Computed values

Formula  Space group  System  Functional  Atomic volume [Å³/atom]
HfTa$_{2}$C$_{2}$  Immm  -  r2SCAN meta-GGA  13.7
InGa$_{3}$Te$_{2}$S$_{2}$  P3m1  at 6 GPa  rVV10  24.5